Calculated properties

| Compound | measured | Functional | Calculated energy gap [eV] |
|---|---|---|---|
| rock-salt CsI | CsI (phase not stated): band gap 6.2 eV (Tl-activated, approximate) | PBE0 | 5.56 |